{"compound": "NaSr3CoO6", "space_group": "R-3c, #167", "method": "r²SCAN+U", "EFG tensor eigenvalue Vzz for Na [×10²¹ V/m²]": -2.21, "asymmetry parameter of the electric field gradient at Na": 0.00, "Na quadrupolar coupling magnitude [MHz]": 5.55, "Na NQR frequency ν_NQR (highest line) [MHz]": 2.78, "EFG tensor eigenvalue Vzz for Sr [×10²¹ V/m²]": -9.03, "asymmetry parameter of the electric field gradient at Sr": 0.24}
{"compound": "Ge2ON2", "space_group": "Cc", "method": "r2SCAN meta-GGA", "electron effective mass m* [mₑ]": 0.33}
{"compound": "Mg2CuAu4Sn", "space_group": "R-3m, #166", "method": "r2SCAN meta-GGA", "EFG tensor eigenvalue Vzz for Mg [×10²¹ V/m²]": 0.53, "asymmetry parameter of the electric field gradient at Mg": 0.00, "Mg quadrupolar coupling magnitude [MHz]": 2.57, "Mg NQR frequency ν_NQR (highest line) [MHz]": 0.771, "EFG tensor eigenvalue Vzz for Cu [×10²¹ V/m²]": -0.74, "asymmetry parameter of the electric field gradient at Cu": 0.00}
{"compound": "K4ScPu3O8", "space_group": "R-3m, #166", "method": "r2SCAN meta-GGA", "E above hull [meV atom⁻¹]": 22, "cohesive energy [eV/atom]": 5.27, "D_calc [g cm⁻³]": 6.73, "SOC-corrected formation energy [eV/atom]": -2.764}